Simulation summary

Calculations on zb-GaN:Zn,Si with Zn on 8.33% and Si on 8.33% of cation sites (zero pressure, one Ga40Zn4Si4N48 SQS) with HSE06 on r2SCAN+rVV10 geometries (remark: this method missed its lab check) yield a theoretical band gap Eg (counting any defect levels) of 2.7 eV.

Calculations on interstitially incorporated Al in amorphous MoN (inserted into the largest voids, then relaxed, average over sites) with PBEsol on r2SCAN geometries (remark: not checked against measurements; a learned potential made the glass) yield a solution energy with respect to elemental bulk Al of -1.31 eV.

Calculations on polar orthorhombic (Pca21) Hf0.5Zr0.5O2 with Ce on 12.5% of the cation sites (at zero stress, one Hf14Zr14Ce4O64 SQS realization, spatially uniform switching, roles of polar and spacer layers exchanged) with r2SCAN+rVV10 (remark: this method missed its lab check; another path to the same state is lower; real films switch at far lower fields) yield an ideal coercive field from the steepest point of the switching energy profile, forward of 14.2 MV/cm and a backward intrinsic coercive field (maximum-slope estimate from the switching path) of 13.1 MV/cm.

With r2SCAN+rVV10, we obtain for (001)-oriented o-HfO2 (Pca2_1) between two shorted LaNiO3(001) electrodes terminated by LaO planes (8 cation planes thick, cubic perovskite LaNiO3 strained to fit the film, abrupt single-domain model, polarization counted from cubic fluorite) (remark: not checked against measurements; the electrode is strained by up to 6.6%; an electrode reconstructed) a normal component of the zero-field polarization for the geometry of the film's central layers, measured from centrosymmetric cubic fluorite of 53.0 μC/cm², a D-field in the middle of the film of 52.2 μC/cm² and an out-of-plane strain ε33 at the film's midplane (reference: bulk at the same in-plane lattice) of 0.1 %.

Calculations on the reaction AsH3(g) → AsH2* + H* (dissociative adsorption) at the two atoms of one dimer (bare Ge and bare Ge) on clean Ge(001)-2×1, strained by +1.5% in its plane (2.64 nm² cell) with r2SCAN+rVV10 yield a zero-point energy correction to the activation energy from the adsorbed state of -0.10 eV, a change in the transition-state energy on including ZPE, versus separated reactants of -0.03 eV, a zero-point vibrational energy (ZPVE) correction to the adsorption energy of the reactant before it reacts of 0.06 eV and a change in the product's energy relative to the separated reactants on including ZPE of 0.05 eV.

Calculations on the Pt vacancy on Al/Pt-terminated fluorite PtAl2(110) (surface reconstruction not considered) with PBEsol (remark: not checked against measurements; this ideal face wouldn't be stable in equilibrium) yield an E_f^eff at 300 °C (relative to stoichiometric bulk) of 0.80 eV.

With HSE06 ΔSCF on r2SCAN geometries, we obtain for Ga on Hf's site next to a vacancy of O in HfZrO4 in Pc (polar orthorhombic phase, Hf and Zr in alternate (001) planes, charge +1, on the O site with 2 Hf at 2.04 to 2.14 Å and 1 Zr at 2.17 Å, atom: Ga with 6 O at 1.89 to 2.46 Å, part of the defect) (remark: such values missed their lab check, which had only other elements) a Ga 2p core-level shift with respect to Ga_Hf in the -1 charge state of 0.27 eV.

With r2SCAN+rVV10, we obtain for the reaction HfCp(NMe2)3 → C11H22HfN3* + H* (by C-H scission; HfCp(NMe2)3 = (cyclopentadienyl)tris(dimethylamido)hafnium) at a full inhibitor layer of trimethoxy(propyl)silane (bound by Si(nPr)(OMe)3 → SiC5H13O2* + CH2O* + ½ H2; 2.0 per nm²), less one molecule per cell, on bare W(110) (1.48 nm² cell) (remark: not checked against measurements; the reference layer relaxed to a lower form) an apparent activation energy relative to the separated reactants of -1.29 eV, a surface reaction barrier starting from the adsorbed state of 0.56 eV, an ETS(inhibited) − ETS(uninhibited), each at its best site of 1.93 eV and a reaction energy from the separated reactants to the adsorbed products of -2.45 eV.

With PBE0-D3(BJ)//ωB97X-D3(BJ), we obtain for F⁻ production by DEA to gas-phase SnH3F with SnH3 as the neutral fragment (remark: not checked against measurements) a 0 K thermochemical limit for the reaction of 1.65 eV.

Calculations on the (10-13)[1-210] symmetric tilt grain boundary in AlB2-type TiB2 with PBEsol + Landauer transport (remark: the same calculation in r2SCAN missed its lab check on pure metals' clean boundaries; its magnetic state is unsure) yield a spin-up RA product of 7.58 fΩ m² and a RA of the spin-down channel alone of 7.59 fΩ m².

With rev-vdW-DF2 on r2SCAN+rVV10 geometries, we obtain for the reaction Ga-O + H2 → Ga-H + H-O of one molecule with one Ga-O bond in glassy InGaZnO4 (single reaction site chosen for low E_product, 1.84 Å bond, first shell of attacked Ga: 4 O, of leaving O: 2 Ga and 1 Zn, θ at O = 89° and 96° relative to the bond) (remark: the same calculation in r2SCAN+rVV10 missed its lab check on reaction energies; a learned potential made the glass; other bonds change too; the search is unsure in glasses with a metal; reducing the cations instead may be far more favourable) a ΔEr with respect to the isolated gas molecule and the empty glass host (exothermic if < 0) of -0.01 eV.

With r2SCAN, we obtain for a Ga atom (bonded to 6 O; to 5 O without the defect; 3.71 Å from the defect) at an O vacancy holding one H (charge +1; as H on metal; the missing O was bonded to 3 Ga; nearest metals Ga at 1.9 Å, Ga at 2.2 Å, Ga at 2.3 Å, Ga at 3.3 Å and Ga at 3.7 Å) in non-crystalline Ga2O3 (remark: such values missed their lab check; a learned potential made the glass) a NQCC C_Q for Ga-71 of 13.2 MHz and an electric field gradient asymmetry parameter of 0.44.

Calculations on an In atom (bonded to 5 O and 1 H; to 6 O without the defect; 2.03 Å from the defect) at an O vacancy holding two H (charge 0; as two H on metals; the missing O was bonded to 3 In; nearest metals In at 1.9 Å, In at 2.1 Å, In at 2.1 Å, In at 3.7 Å and In at 3.7 Å) in amorphous In-Ga oxide (In:Ga = 3:1) with r2SCAN (remark: not checked against measurements; a learned potential made the glass; with the core hole its sign may differ) yield an In 1s BE shift (initial state only) vs. mean In BE of the defect-free film of 0.01 eV and an In 1s BE shift (initial state only, same atom, defective minus pristine) of 0.50 eV.

With CCSD(T)//PBE0-D3(BJ), we obtain for the gas-phase reaction CHCCCH → CHCCC + H (remark: a large T1 diagnostic; the program warned about an electronic state) a ΔHr(T = 298 K) of 555.7 kJ mol⁻¹.

Calculations on the gas-phase dissociation RuCp(dmpd) → RuCp + dmpd (dmpd: 2,4-dimethylpentadienyl) with ωB97M-V//ωB97X-D3(BJ) (remark: not checked against measurements) yield a dissociation energy at 0 K of 5.07 eV.

Calculations on Mo-site Cr (CrMo) in 2H-molybdenum disulfide in P6_3/mmc, no. 194 with HSE06 (remark: this method missed its lab check) yield a maximum stable charge state, q_max of 0.00 e and a lowest value of q among the stable charge states of -1 e.

With TASK on r2SCAN geometries, we obtain for the (111) coherent twin boundary in gallium antimonide in F-43m, no. 216 (rotation-type twin, biaxially compressed by 2% in the fault plane, boundary-to-boundary separation 36 Å) (remark: not checked against measurements) a theoretical band gap of the unfaulted crystal of 0.987 eV.

With r2SCAN, we obtain for Y-site Zn (ZnY) in rhombohedral yttrium oxyfluoride in R-3m, no. 166 (remark: this charge state isn't settled) a QTAIM charge of the Zn atom with the defect in the +2 charge state of 1.42 e and a QTAIM charge of the Zn atom with the defect in the -3 charge state of 0.17 e.

Calculations on an ordered monolayer of the phosphonic acid C11H25O3P (R-PO(OH)2 → RPO3H* + ½ H2, R = undecyl) on bare Mo(110) (4.77 molecules per nm², 1 per cell) with BEEF-vdW on rev-vdW-DF2 geometries (remark: not checked against measurements) yield a ΔE_rxn per molecule (vs uncoated surface + gas, negative if favourable) of -2.99 eV and a work function of the surface without the monolayer of 4.79 eV.

With r2SCAN+rVV10, we obtain for Pca2₁ Hf0.5Zr0.5O2 with an uncompensated oxygen-vacancy concentration of 6.25% of the O sublattice (zero pressure, one Hf16Zr16O60 SQS) (remark: not checked against measurements) an average clamped static dielectric constant of 22.9, an ε∞ (mean) of 5.74, a static dielectric tensor component ε11 at fixed strain, with 1 along the long axis a of 20.6, a low-frequency dielectric constant along [010], clamped cell of 24.6 and a polar-axis (c) static dielectric constant, strain-clamped of 23.5.

With rev-vdW-DF2, we obtain for Ta(HN(CH3)2)(N(CH3)2)4N adsorbed on N-terminated ε-TaN(10-11) (remark: some starts fell apart, so it may be short-lived) a net adsorbate charge (Bader partitioning of the electron density) of -1.03 e, a change in work function due to adsorption of one adsorbate per 1.96 nm² of -1.06 eV and an upper end of the adsorbate's harmonic vibrational spectrum of 3384 cm⁻¹.

Calculations on the reaction Al(CH3CH(CH2)CH3)3(g) + Ti(C6H6)2(g) → TiAl(s) + 21/8 CH3C(CH2)CH3(g) + 9/2 CH3CCH(g) with CCSD(T) with measured sublimation enthalpies and rev-vdW-DF2's formation energy of the solid yield an enthalpy of reaction at 298 K of 8.26 eV.

Calculations on gaseous TiH2 (name: titanium dihydride) with CCSD(T)//ωB97X-D3(BJ) (remark: not checked against measurements; a ground state's spin is unsure) yield an EA_adiab of 0.59 eV.

Calculations on a rutile (110) TiO2/HfO2 SL (3/1 cation-layer stacking, stress-free, Pm symmetry) with HSE06 on r2SCAN+rVV10 geometries (remark: not checked against measurements; the rutile cell can't hold a distortion that may lower it) yield a theoretical band gap Eg of 3.7 eV.